Simulation summary

When (100) cleavage with Zr replacing Mo atoms at the fracture plane in Mo [Im-3m, no. 229] (2.52 Zr atoms/nm² (1 per 4 primitive surface cells), charge-neutral supercell, cleaved between atomic layers 1.58 Å apart) is calculated with r²SCAN+rVV10 on r²SCAN geometries (remark: the same calculation in r2SCAN missed its lab check; r2SCAN probably overstates the clean faces' magnetism), the change in relaxed cleavage energy per zirconium atom (energy of segregation from the crystal to the cleaved surface, negative means embrittlement) is -1.19 eV and the relative change in relaxed work of separation with respect to the pure crystal is -6.4 %.